Computed values

Formula	Symmetry	System	Theory	Result
BaSi₆N₈	Imm2	-	r2SCAN+rVV10	total magnetic moment per atom 0.00 Bohr magnetons per atom
Cd2SnSiAs4	I-4	start: r²SCAN	GW (G₀W₀@r2SCAN)	computed E_gap 0.82 eV